First-principles data

formula; space group; functional; result
Se6Tl8U; R-3; r2SCAN+rVV10; cell volume per atom 31.6 Å3/atom
Ag2VO2(PO4); C2/m; r2SCAN + SOC; "spin-orbit-induced spin splitting in the valence band 0.00 meV; coefficient α of the SOC-induced valence-band spin splitting 0.00 eV Å; CB spin splitting 0.00 meV; spin-splitting coefficient α_CB 0.00 eV Å"